r2SCAN run on hexagonal SrLa2Au6 in P6/mmm, #191 finished: 5d orbital population per La atom (occupied states) = 2.1, band center ε_5d − EF of occupied La states = -2.83 eV, 4f orbital population per La atom (occupied states) = 0.2, band center ε_4f − EF of occupied La states = -2.33 eV, 5d orbital population per Au atom (occupied states) = 9.7, band center ε_5d − EF of occupied Au states = -4.64 eV
r2SCAN run on orthorhombic ScFe6Al6 in Immm, #71 finished: 3d orbital population per Sc atom (occupied states) = 2.0, band center ε_3d − EF of occupied Sc states = -2.00 eV, 3d orbital population per Fe atom (occupied states) = 6.8, band center ε_3d − EF of occupied Fe states = -2.41 eV, 3p orbital population per Al atom (occupied states) = 2.4, band center ε_3p − EF of occupied Al states = -3.51 eV
r2SCAN run on tetragonal CaCu4Sn2 in I4/mcm, #140 finished: 3d orbital population per Cu atom (occupied states) = 9.8, band center ε_3d − EF of occupied Cu states = -3.39 eV, 5s orbital population per Sn atom (occupied states) = 1.5, band center ε_5s − EF of occupied Sn states = -8.06 eV, 5p orbital population per Sn atom (occupied states) = 3.6, band center ε_5p − EF of occupied Sn states = -3.29 eV
r2SCAN run on orthorhombic Th3Tl5 in Cmcm, #63 finished: 6d orbital population per Th atom (occupied states) = 2.8, band center ε_6d − EF of occupied Th states = -2.10 eV, 5f orbital population per Th atom (occupied states) = 0.4, band center ε_5f − EF of occupied Th states = -1.24 eV, 6s orbital population per Tl atom (occupied states) = 1.3, band center ε_6s − EF of occupied Tl states = -6.71 eV
r2SCAN+rVV10 run on C15H11F2NO in P-1 finished: 2p orbital population per C atom (occupied states) = 2.7, normalized first moment of the occupied C 2p projected density of states about the VBM = -5.31 eV, 1s orbital population per H atom (occupied states) = 0.7, normalized first moment of the occupied H 1s projected density of states about the VBM = -6.09 eV, 2p orbital population per O atom (occupied states) = 4.6, normalized first moment of the occupied O 2p projected density of states about the VBM = -3.70 eV
r2SCAN+U run on trigonal BaCoAtO6 in P312, #149 finished: 2p orbital population per O atom (occupied states) = 4.9, normalized first moment of the occupied O 2p projected density of states about the VBM = -2.47 eV
r2SCAN run on monoclinic La5Pd2O12 in C2/m, #12 finished: 5d orbital population per La atom (occupied states) = 1.1, band center ε_5d − EF of occupied La states = -2.03 eV, 4f orbital population per La atom (occupied states) = 0.2, band center ε_4f − EF of occupied La states = -1.18 eV, 4d orbital population per Pd atom (occupied states) = 7.8, band center ε_4d − EF of occupied Pd states = -4.02 eV
r2SCAN run on Zr3Ti in Imm2 finished: 4d orbital population per Zr atom (occupied states) = 3.1, band center ε_4d − EF of occupied Zr states = -1.59 eV, 3d orbital population per Ti atom (occupied states) = 2.8, band center ε_3d − EF of occupied Ti states = -1.23 eV
r2SCAN run on tetragonal potassium silicide in I4_1/acd, #142 finished: 3p orbital population per K atom (occupied states) = 6.0, normalized first moment of the occupied K 3p projected density of states about the VBM = -14.79 eV, 3p orbital population per Si atom (occupied states) = 3.1, normalized first moment of the occupied Si 3p projected density of states about the VBM = -1.67 eV
r2SCAN run on tetragonal YIn(AsO4)2 in I-4m2, #119 finished: 4d orbital population per Y atom (occupied states) = 1.1, normalized first moment of the occupied Y 4d projected density of states about the VBM = -2.65 eV, 5s orbital population per In atom (occupied states) = 0.5, normalized first moment of the occupied In 5s projected density of states about the VBM = -5.07 eV, 5p orbital population per In atom (occupied states) = 0.7, normalized first moment of the occupied In 5p projected density of states about the VBM = -3.57 eV
r2SCAN run on rhombohedral Sc4RhAu2Zn in R-3m, #166 finished: 3d orbital population per Zn atom (occupied states) = 9.9, band center ε_3d − EF of occupied Zn states = -7.35 eV
r2SCAN run on monoclinic YPd8Zn2 in C2/m, #12 finished: 4d orbital population per Y atom (occupied states) = 1.9, band center ε_4d − EF of occupied Y states = -3.12 eV, 4d orbital population per Pd atom (occupied states) = 9.4, band center ε_4d − EF of occupied Pd states = -2.71 eV, 3d orbital population per Zn atom (occupied states) = 10, band center ε_3d − EF of occupied Zn states = -7.18 eV
r2SCAN+rVV10 run on trigonal BaMg2Bi2 in P-3m1, #164 finished: 5p orbital population per Ba atom (occupied states) = 6.0, normalized first moment of the occupied Ba 5p projected density of states about the VBM = -13.69 eV, 6s orbital population per Bi atom (occupied states) = 1.8, normalized first moment of the occupied Bi 6s projected density of states about the VBM = -10.29 eV, 6p orbital population per Bi atom (occupied states) = 4.9, normalized first moment of the occupied Bi 6p projected density of states about the VBM = -1.76 eV
r2SCAN run on tetragonal NiZnAl4 in I4_1/amd, #141 finished: 3d orbital population per Ni atom (occupied states) = 8.9, band center ε_3d − EF of occupied Ni states = -2.50 eV, 3d orbital population per Zn atom (occupied states) = 9.9, band center ε_3d − EF of occupied Zn states = -8.10 eV, 3p orbital population per Al atom (occupied states) = 2.3, band center ε_3p − EF of occupied Al states = -3.57 eV
r2SCAN+rVV10 run on Rb2HgHCl5 in Cmc21 finished: 3p orbital population per Cl atom (occupied states) = 5.6, normalized first moment of the occupied Cl 3p projected density of states about the VBM = -1.33 eV
r2SCAN+rVV10 run on C18H16N4O in C2/c finished: 2p orbital population per C atom (occupied states) = 2.8, normalized first moment of the occupied C 2p projected density of states about the VBM = -5.02 eV, 1s orbital population per H atom (occupied states) = 0.7, normalized first moment of the occupied H 1s projected density of states about the VBM = -6.39 eV, 2p orbital population per O atom (occupied states) = 5.1, normalized first moment of the occupied O 2p projected density of states about the VBM = -3.22 eV
r2SCAN run on tetragonal Cu4ScSe4 in I-42m, #121 finished: 3d orbital population per Cu atom (occupied states) = 9.7, band center ε_3d − EF of occupied Cu states = -2.06 eV, 3d orbital population per Sc atom (occupied states) = 2.0, band center ε_3d − EF of occupied Sc states = -2.64 eV, 4p orbital population per Se atom (occupied states) = 4.8, band center ε_4p − EF of occupied Se states = -3.28 eV
r2SCAN run on hexagonal Sc3PdGa5 in P-62m, #189 finished: 4p orbital population per Ga atom (occupied states) = 2.4, band center ε_4p − EF of occupied Ga states = -3.30 eV
r2SCAN+U run on trigonal CsUNb2O8 in P-3m1, #164 finished: 5p orbital population per Cs atom (occupied states) = 6.0, normalized first moment of the occupied Cs 5p projected density of states about the VBM = -6.66 eV, 6d orbital population per U atom (occupied states) = 1.5, normalized first moment of the occupied U 6d projected density of states about the VBM = -3.92 eV, 5f orbital population per U atom (occupied states) = 2.5, normalized first moment of the occupied U 5f projected density of states about the VBM = -1.65 eV
r2SCAN run on monoclinic TlPa(BO3)2 in C2/c, #15 finished: 5f orbital population per Pa atom (occupied states) = 1.4, normalized first moment of the occupied Pa 5f projected density of states about the VBM = -2.09 eV, 2p orbital population per B atom (occupied states) = 1.0, normalized first moment of the occupied B 2p projected density of states about the VBM = -4.15 eV, 2p orbital population per O atom (occupied states) = 4.7, normalized first moment of the occupied O 2p projected density of states about the VBM = -2.51 eV
r2SCAN run on BaMo6Se8 in R-3 finished: 5p orbital population per Ba atom (occupied states) = 6.0, band center ε_5p − EF of occupied Ba states = -13.43 eV, 4d orbital population per Mo atom (occupied states) = 5.2, band center ε_4d − EF of occupied Mo states = -2.49 eV, 4p orbital population per Se atom (occupied states) = 4.5, band center ε_4p − EF of occupied Se states = -3.34 eV
r2SCAN run on Ca3Dy2UN6 in C2/m finished: 2p orbital population per N atom (occupied states) = 4.2, normalized first moment of the occupied N 2p projected density of states about the VBM = -1.32 eV
r2SCAN+rVV10 run on monoclinic Rb3U2PuTe6 in C2/m, #12 finished: 5f orbital population per Pu atom (occupied states) = 5.4, normalized first moment of the occupied Pu 5f projected density of states about the VBM = -0.94 eV, 5s orbital population per Te atom (occupied states) = 1.7, normalized first moment of the occupied Te 5s projected density of states about the VBM = -10.87 eV, 5p orbital population per Te atom (occupied states) = 4.7, normalized first moment of the occupied Te 5p projected density of states about the VBM = -2.53 eV
r2SCAN+rVV10 run on Cs4Au2HI in Cmcm finished: 5p orbital population per Cs atom (occupied states) = 6.0, normalized first moment of the occupied Cs 5p projected density of states about the VBM = -8.52 eV, 5d orbital population per Au atom (occupied states) = 9.9, normalized first moment of the occupied Au 5d projected density of states about the VBM = -2.18 eV, 1s orbital population per H atom (occupied states) = 1.6, normalized first moment of the occupied H 1s projected density of states about the VBM = -0.25 eV
r2SCAN run on tetragonal LaYNi2B2N2 in P4mm, #99 finished: 5d orbital population per La atom (occupied states) = 1.7, band center ε_5d − EF of occupied La states = -3.73 eV, 4f orbital population per La atom (occupied states) = 0.2, band center ε_4f − EF of occupied La states = -2.97 eV, 4d orbital population per Y atom (occupied states) = 1.6, band center ε_4d − EF of occupied Y states = -3.55 eV
r2SCAN run on rhombohedral Y4Rh2Pt in R-3m, #166 finished: 4d orbital population per Y atom (occupied states) = 2.0, band center ε_4d − EF of occupied Y states = -2.26 eV, 4d orbital population per Rh atom (occupied states) = 8.4, band center ε_4d − EF of occupied Rh states = -2.44 eV, 5d orbital population per Pt atom (occupied states) = 9.0, band center ε_5d − EF of occupied Pt states = -3.74 eV
r2SCAN run on tetragonal Ni2Rh9Pt in P4/mmm, #123 finished: 3d orbital population per Ni atom (occupied states) = 8.7, band center ε_3d − EF of occupied Ni states = -2.27 eV, 4d orbital population per Rh atom (occupied states) = 8.2, band center ε_4d − EF of occupied Rh states = -3.02 eV, 5d orbital population per Pt atom (occupied states) = 8.8, band center ε_5d − EF of occupied Pt states = -4.07 eV
r2SCAN run on tetragonal TiRh4Zn2Ge in P4/mmm, #123 finished: 3d orbital population per Ti atom (occupied states) = 2.8, band center ε_3d − EF of occupied Ti states = -3.09 eV, 4d orbital population per Rh atom (occupied states) = 8.5, band center ε_4d − EF of occupied Rh states = -3.23 eV, 3d orbital population per Zn atom (occupied states) = 10, band center ε_3d − EF of occupied Zn states = -7.69 eV
r2SCAN+rVV10 run on orthorhombic Ra(NH3)2(BH4)2 in Pnc2, #30 finished: 2p orbital population per B atom (occupied states) = 2.9, normalized first moment of the occupied B 2p projected density of states about the VBM = -1.12 eV, 2p orbital population per N atom (occupied states) = 4.4, normalized first moment of the occupied N 2p projected density of states about the VBM = -3.40 eV, 1s orbital population per H atom (occupied states) = 0.8, normalized first moment of the occupied H 1s projected density of states about the VBM = -3.04 eV
r2SCAN+rVV10 run on Y4SbTe2S in P2/m finished: 5s orbital population per Te atom (occupied states) = 1.6, band center ε_5s − EF of occupied Te states = -12.54 eV, 5p orbital population per Te atom (occupied states) = 4.6, band center ε_5p − EF of occupied Te states = -4.17 eV, 3p orbital population per S atom (occupied states) = 4.6, band center ε_3p − EF of occupied S states = -5.52 eV
r2SCAN run on tetragonal LaIr2GaGe in P4/nmm, #129 finished: 5d orbital population per La atom (occupied states) = 2.0, band center ε_5d − EF of occupied La states = -3.07 eV, 4f orbital population per La atom (occupied states) = 0.2, band center ε_4f − EF of occupied La states = -2.09 eV, 5d orbital population per Ir atom (occupied states) = 8.1, band center ε_5d − EF of occupied Ir states = -2.94 eV
r2SCAN run on rhombohedral K7PbBi2B15O30 in R32, #155 finished: 6s orbital population per Bi atom (occupied states) = 1.8, normalized first moment of the occupied Bi 6s projected density of states about the VBM = -8.20 eV, 6p orbital population per Bi atom (occupied states) = 1.2, normalized first moment of the occupied Bi 6p projected density of states about the VBM = -4.74 eV, 2p orbital population per B atom (occupied states) = 1.1, normalized first moment of the occupied B 2p projected density of states about the VBM = -5.95 eV